At the DFT-HSE06 level, substitutional Ni on the In site in bixbyite diindium trioxide (space group #206) (charge -1, spin 1, on the In site with 6 O at a mean 2.18 Å, about S6 symmetry, nucleus: In with 6 O at 2.11 to 2.25 Å, 3.81 Å from the atom with the most spin, mean of 6 alike) shows an indium-115 quadrupole coupling constant eQV_zz/h of 136 MHz, a quadrupole asymmetry parameter of 0.67, a spin density integrated over the atom's Voronoi cell of 0.002 electrons and a site-projected net spin of p character (PAW sphere) of 0.001 electrons.
According to DFT-r2SCAN, a stack of SiO2 on the polar faces of GaN (interface 1, between Ga-face (0001) GaN and SiO₂) (remark: one small model of the interface; the same calculation in HSE06 missed its lab check) has a valence band offset, E_VBM(GaN) − E_VBM(a-SiO₂) of 0.76 eV and a conduction band offset (CBO) of amorphous SiO₂ relative to GaN, positive if the amorphous SiO₂ CBM is higher of 3.24 eV.